When Si_Ga^{0} in BaCaGa2Si2 [#194] (36-atom simulation cell, with respect to the elemental phases) is calculated with HSE06 (remark: doubtful: it includes the strain energy of another functional's geometry), the formation energy is 0.37 eV.
We ran r²SCAN+rVV10 on v_Re^{0} in Rb2ReFCl5 [#107] (36-site supercell) and found that its net spin moment of the cell is 5 μB and its largest spin moment on one atom is 1.136 μB.
When the (10-10) surface of LaY2In6 [P6/mmm] (22.1 Å film) is calculated with r²SCAN, the calculated band gap is 0.00 eV.
When the (110) surface of Mg2TaN3 [C2/c] (5.0 Å film) is calculated with r²SCAN, the ionization energy is 4.58 eV.
When the (100) surface plane of TiNi2Si2 [#129] (thickness t = 3.6 Å) is calculated with r²SCAN, the calculated band gap is 0.00 eV.
When CdZn7O8 [#38] is calculated with HSE06, the calculated widest gap near the Fermi level is 2.215 eV and the calculated gap between filled and empty levels is 2.215 eV.
When the (010) surface plane of Al2Si2O7 [#14] (thickness t = 4.7 Å) is calculated with MS0 (remark: doubtful: it includes the strain energy of another functional's geometry), the surface energy is 0.93 J/m2.
When the (010) surface plane of double perovskite MgLa2RhO6 (thickness t = 5.6 Å) is calculated with PBEsol, the net magnetic moment is 0.10 μB/atom.
When CaIn3Bi2 [#15] is calculated with r²SCAN, the density of states within about 0.4 eV of the Fermi level is 0.348 states/eV per atom.
When ScIn2N3 [#156] is calculated with PET-MAD-S 1.6 (machine-learned potential), the formation energy is -0.69 eV/atom.
We ran r²SCAN on the (100) surface of MnAl3 [P42/mnm] (6.2 Å film) and found that its net magnetic moment is 0.71 μB/atom.
We ran HSE06 on a sheet of Cu2MoSe4 [#121] (2-layer stack) and found that its calculated band gap is 1.67 eV.